MgZn2Te3 (Cc) by r2SCAN => powder d 28.2 pm/V, largest d with pump and harmonic polarised alike 40.3 pm/V, Miller ratio 0.151 pm/V